Simulation summary

According to Stillinger-Weber (force field), Hg3S2Se (P3m1) has a shear modulus (VRH average) of 22.21 GPa, an E_VRH of 59.56 GPa, an elastic tensor component C11 of 93.90 GPa, an elastic tensor component C12 of 49.17 GPa, an elastic tensor component C13 of 44.28 GPa and an elastic tensor component C33 of 97.93 GPa.

At the PBE level, HfFe6Ga6 (Immm) shows an E_f of -0.3 eV atom⁻¹.

According to MACE-MPA-0 (machine-learned potential), La2YAl3O9 (Cmmm) (+1.6% (001) biaxial strain, out-of-plane dimension fixed) has an E_strained − E_unstrained of 7.734 meV atom⁻¹ and a mean in-plane normal stress in the tension-positive convention of 6.894 GPa.

According to SevenNet-l3i5 (machine-learned potential), Mg2SnPF3 (P4/mmm) has an E_f of -1.9 eV atom⁻¹.